{"compound": "bare β-Si3N4 (0001) surface", "system": "C atom (in C4H10AlO; bonded to 3 H and Al) of the adsorbed product of the step AlMe2(OiPr) → AlMe(OiPr)* + Me*, areal coverage of 0.67 per square nanometer", "method": "PBEsol ΔSCF on r²SCAN+rVV10 geometries", "remark": "its lab check passed, but had no case like this; the surface is metastable, as it has a lower form; the product may have lower forms", "C 1s binding energy (referenced to the vacuum level of the adsorbate-free surface, calibrated to one measured line) [eV]": 288.98}
{"compound": "SiO2(101) (α-cristobalite, 4.9 OCH3 nm⁻²)", "system": "surface C atom (bonded to 3 H, and to Cl of the adsorbate; 0.5 Å above the adsorbate-free surface's top heavy atom) beside reacted AlCl3 (split into AlCl2 (on O) and CH3Cl (with CH3 from the slab, with no bond to the surface)), areal coverage of 0.61 per square nanometer", "method": "HSE06 ΔSCF on r²SCAN+rVV10 geometries", "remark": "its lab check passed, but had no case like this; other products may be lower", "C 1s binding energy (referenced to the vacuum level of the adsorbate-free surface, calibrated to one measured line) [eV]": 290.47}
{"compound": "Ru(0001) slab with H adatoms in threefold fcc sites at full monolayer coverage", "system": "C atom (in a molecule with no bond to the surface; bonded to H and 2 C; one of 5 alike) of intact adsorbed PhSH, areal coverage of 0.99 per square nanometer", "method": "PBEsol ΔSCF on r²SCAN+rVV10 geometries", "remark": "its lab check passed, but had no case like this; a charge-transfer final state, so the main line may lie higher", "C 1s core-level binding energy (CLBE, Fermi-level reference, aligned to one measured peak) [eV]": 284.27}
{"compound": "bare monoclinic HfO2(001)", "system": "C atom (bonded to 3 H and In, and to Hf of the surface) of intact adsorbed InMe3, coverage 0.95 per nm²", "method": "r²SCAN ΔSCF on r²SCAN+rVV10 geometries", "remark": "its lab check passed, but had no case like this; the surface is metastable, as it has a lower form", "C 1s binding energy (referenced to the vacuum level of the adsorbate-free surface, calibrated to one measured line) [eV]": 288.93}
{"compound": "clean Ge(100)-p(2×2) with buckled dimers", "system": "C atom (in C4H10N; bonded to 3 H and C; one of 2 alike) of the adsorbed product of the step SiH2(NEt2)2 → SiH2(NEt2)* + NEt2*, areal coverage of 0.78 per square nanometer", "method": "HSE06 ΔSCF on r²SCAN+rVV10 geometries", "remark": "its lab check passed, but had no case like this; the product may have lower forms", "C 1s binding energy (referenced to the vacuum level of the adsorbate-free surface, calibrated to one measured line) [eV]": 289.59}
{"compound": "bare GaN(10-10)", "system": "C atom (bonded to 3 H and C; one of 2 alike) of intact adsorbed AlMe2(OiPr), coverage 1.01 per nm²", "method": "PBEsol ΔSCF on r²SCAN+rVV10 geometries", "remark": "its lab check passed, but had no case like this; at best metastable, as a reacted form is lower", "C 1s binding energy (referenced to the vacuum level of the adsorbate-free surface, calibrated to one measured line) [eV]": 289.49}
{"compound": "clean AlN(10-10) surface", "system": "C atom (in C12H10Co2O6; bonded to H, 2 C and 2 Co) of reacted dicobalt hexacarbonyl tert-butylacetylene (rearranged), areal coverage of 0.59 per square nanometer", "method": "r²SCAN ΔSCF on r²SCAN+rVV10 geometries", "remark": "its lab check passed, but had no case like this; other products may be lower; less sure, as electrons probably drifted into a level that the hole pulls down", "C 1s binding energy (referenced to the vacuum level of the adsorbate-free surface, calibrated to one measured line) [eV]": 290.31}
{"compound": "clean TiN(100) surface", "system": "C atom (bonded to 2 H, C and Si) of intact adsorbed Si(nPr)(OMe)3, areal coverage of 0.56 per square nanometer", "method": "r²SCAN ΔSCF on r²SCAN+rVV10 geometries", "remark": "its lab check passed, but had no case like this; the hole is probably overscreened in this small cell", "C 1s core-level binding energy (CLBE, Fermi-level reference, aligned to one measured peak) [eV]": 285.43}
{"compound": "clean Cu(111) surface", "system": "C atom (bonded to 2 H, N and C; one of 2 alike) of intact adsorbed trimethyl(pyrrolidino)silane, areal coverage of 0.67 per square nanometer", "method": "RPBE ΔSCF on r²SCAN+rVV10 geometries", "remark": "its lab check passed, but had no case like this", "C 1s core-level binding energy (CLBE, Fermi-level reference, aligned to one measured peak) [eV]": 285.42}
{"compound": "bare (111) surface of cubic bixbyite In2O3", "system": "C atom (bonded to O and 2 C, and to O of the surface) of intact adsorbed hexafluoroacetylacetone (enol), areal coverage of 0.56 per square nanometer", "method": "PBEsol ΔSCF on r²SCAN+rVV10 geometries", "remark": "its lab check passed, but had no case like this", "C 1s binding energy (referenced to the vacuum level of the adsorbate-free surface, calibrated to one measured line) [eV]": 293.50}
{"compound": "clean Al(111) surface", "system": "C atom (bonded to 3 H and N; one of 2 alike) of intact adsorbed SiH3(NMe2), areal coverage of 0.91 per square nanometer", "method": "r²SCAN ΔSCF on r²SCAN+rVV10 geometries", "remark": "its lab check passed, but had no case like this; the hole is probably overscreened in this small cell", "C 1s core-level binding energy (CLBE, Fermi-level reference, aligned to one measured peak) [eV]": 286.53}
{"compound": "clean Rh(111) surface", "system": "C atom (in CH3; bonded to 3 H, and to 2 Rh of the surface) of the adsorbed product of the step OMe* → O* + CH3* (earlier: OMe is adsorbed alone), areal coverage of 1.01 per square nanometer", "method": "PBEsol ΔSCF on r²SCAN+rVV10 geometries", "remark": "the product may have lower forms", "C 1s core-level binding energy (CLBE, Fermi-level reference, aligned to one measured peak) [eV]": 283.56}
{"compound": "bare W(110)", "system": "C atom (bonded to H, 2 C and Ru; C-C 1.44 to 1.51 Å, C-Ru 2.15 Å; one of 2 alike) of intact adsorbed (benzene)(1,3-cyclohexadiene)ruthenium, coverage 0.88 per nm²", "method": "r²SCAN ΔSCF on r²SCAN+rVV10 geometries", "remark": "its lab check passed, but had no case like this; partly dissociated, with a bond stretched by over 18%", "C 1s core-level binding energy (CLBE, Fermi-level reference, aligned to one measured peak) [eV]": 283.81}
{"compound": "hydroxylated α-Al2O3(0001), with 15.3 bridging OH per nm²", "system": "C atom (bonded to H and 2 C; one of 3 alike) of intact adsorbed In(acac)3, coverage 0.73 per nm²", "method": "HSE06 ΔSCF on r²SCAN+rVV10 geometries", "remark": "its lab check passed, but had no case like this", "C 1s binding energy (referenced to the vacuum level of the adsorbate-free surface, calibrated to one measured line) [eV]": 288.64}
{"compound": "clean (10-10) surface of wurtzite ZnO", "system": "C atom (in CH3; bonded to 3 H, and to Zn of the surface; one of 2 alike) of the adsorbed product of the step AlMe2* → AlMe* + Me* (earlier: AlMe3 monomer dissociates at its bond to Me), areal coverage of 0.75 per square nanometer", "method": "HSE06 ΔSCF on r²SCAN+rVV10 geometries", "remark": "its lab check passed, but had no case like this; the product may have lower forms", "C 1s binding energy (referenced to the vacuum level of the adsorbate-free surface, calibrated to one measured line) [eV]": 287.61}
{"compound": "Si(100)-(2×1):H,OH with one of each on every dimer and all OH along the same edge of the row", "system": "C atom (in a molecule with no bond to the surface; bonded to H, C and N; one of 2 alike) of intact adsorbed 1,3-dimethylimidazol-2-ylidene, areal coverage of 0.85 per square nanometer", "method": "r²SCAN ΔSCF on r²SCAN+rVV10 geometries", "remark": "the surface is metastable, as it has a lower form; at best metastable, as a reacted form is lower", "C 1s binding energy (referenced to the vacuum level of the adsorbate-free surface, calibrated to one measured line) [eV]": 291.22}
{"compound": "bare cubic TaN(100), distorted", "system": "C atom (bonded to H, O and 2 C; one of 4 alike) of intact adsorbed Ti(OiPr)4, coverage 0.65 per nm²", "method": "PBEsol ΔSCF on r²SCAN+rVV10 geometries", "remark": "its lab check passed, but had no case like this; the thin slab distorts; the surface is metastable, as it has a lower form; the slab is probably too thin, so it may be 0.4 eV off; the hole is probably overscreened in this small cell", "C 1s core-level binding energy (CLBE, Fermi-level reference, aligned to one measured peak) [eV]": 287.24}
{"compound": "hydroxylated β-Ga2O3(010) at a terminal OH coverage of 5.8 nm⁻² and a bridging OH coverage of 5.8 nm⁻²", "system": "C atom (in C4H10Ga; bonded to 3 H and C; C-C 1.54 Å) of the adsorbed product of the step O-H* + GaEt3 → O-GaEt2* + C2H6, areal coverage of 0.73 per square nanometer", "method": "HSE06 ΔSCF on r²SCAN+rVV10 geometries", "remark": "its lab check passed, but had no case like this; the product may have lower forms", "C 1s binding energy (referenced to the vacuum level of the adsorbate-free surface, calibrated to one measured line) [eV]": 289.55}
{"compound": "OH-terminated m-ZrO2(-111) (4.5 bridging OH nm⁻²)", "system": "C atom (bonded to H, C and N; 2.9 Å above the adsorbate-free surface's top heavy atom) of intact adsorbed imidazole, areal coverage of 0.75 per square nanometer", "method": "PBEsol ΔSCF on r²SCAN+rVV10 geometries", "remark": "its lab check passed, but had no case like this", "C 1s binding energy (referenced to the vacuum level of the adsorbate-free surface, calibrated to one measured line) [eV]": 291.09}
{"compound": "bare Mo(110)", "system": "C atom (bonded to H and 2 C, and to Mo of the surface) of intact adsorbed RuCp2, coverage 0.89 per nm²", "method": "PBEsol ΔSCF on r²SCAN+rVV10 geometries", "remark": "its lab check passed, but had no case like this; partly dissociated, with a bond stretched by over 18%", "C 1s core-level binding energy (CLBE, Fermi-level reference, aligned to one measured peak) [eV]": 284.03}